DFT results

Compound & Space group & Case & Method & Remark & Result \\
\hline
T2-Al2MgC2 & P-3m1 & boron-on-carbon substitution (B_C) & r2SCAN+rVV10, against HSE06's band edges & - & donor ionization energy 2.24 eV; acceptor energy level E_A measured from the top of the valence band 0.63 eV; deepest defect level measured from the nearest band edge 0.63 eV; photon energy at the acceptor emission maximum 1.49 eV; classical energy barrier to non-radiative capture at the defect 1.49 eV \\
ordered W0.75Mo0.25S2 & P-6m2 & hydrogen at an interstitial site (H_i) & r2SCAN+rVV10, against HSE06's band edges & - & donor ionization energy 0.51 eV; acceptor energy level E_A measured from the top of the valence band 1.03 eV; deepest defect level measured from the nearest band edge 0.51 eV; H⁺ interstitial formation energy at the valence band edge 1.47 eV \\
ZrOS & P213 & N on O's site & r2SCAN, against HSE06's band edges & - & donor ionization energy 2.63 eV; depth of the impurity acceptor level above the top of the valence band 0.91 eV; deepest defect level measured from the nearest band edge 0.91 eV \\
AgCs2I3 & Pnma & tellurium-on-iodine substitution (Te_I) & r2SCAN+rVV10, against HSE06's band edges & - & donor ionization energy 3.23 eV; acceptor energy level E_A measured from the top of the valence band 1.69 eV; deepest defect level measured from the nearest band edge 1.69 eV; photon energy at the acceptor emission maximum 1.73 eV; classical energy barrier to non-radiative capture at the defect 1.86 eV \\
MgPTe3 & R-3 & hydrogen at an interstitial site (H_i) & r2SCAN+rVV10, against HSE06's band edges & - & donor ionization energy 0.98 eV; acceptor energy level E_A measured from the top of the valence band 0.81 eV; deepest defect level measured from the nearest band edge 0.81 eV; formation energy of interstitial H⁺ with the Fermi level at the valence band maximum (H2 gas reference) 0.81 eV \\
Ba4SiSb4 & P42/nmc & interstitial H & r2SCAN, against HSE06's band edges & - & donor ionization energy 0.36 eV; acceptor energy level E_A measured from the top of the valence band 0.17 eV; deepest defect level measured from the nearest band edge 0.17 eV; H⁺ interstitial formation energy at the valence band edge 0.78 eV \\
BeZnTe2 & P-4m2 & hydrogen at an interstitial site (H_i) & r2SCAN, against HSE06's band edges & - & donor ionization energy 1.70 eV; acceptor energy level E_A measured from the top of the valence band 0.84 eV; deepest defect level measured from the nearest band edge 0.84 eV; H⁺ interstitial formation energy at the valence band edge 1.41 eV \\
Sn3O4F4 & P-4m2 & lithium at an interstitial site (Li_i) & a hydrogen-like model (on r2SCAN+rVV10's band mass) & a hydrogen-like estimate & donor ionization energy 0.05 eV; deepest defect level measured from the nearest band edge 0.05 eV \\